Calculated properties

GGA-PBEsol run on NbMoSi4 (space group Cmmm, orthorhombic), (100) face, thickness t = 6.9 Å finished: work function Φ = 4.3 eV
GGA-PBE run on LiCoAs (space group P4/nmm), (001) surface, 12.3 Å film finished: work function Φ = 2.9 eV
WC run on WTiO4 (space group Pmma, orthorhombic), (100) face, thickness t = 5.9 Å finished: work function Φ = 3.9 eV
PW91 run on B20 NiSi (space group P2_13, cubic), (001) face, thickness t = 9.0 Å finished: work function Φ = 4.6 eV; vs experiment: NiSi (Pnma): work function 4.84 eV (approximate value)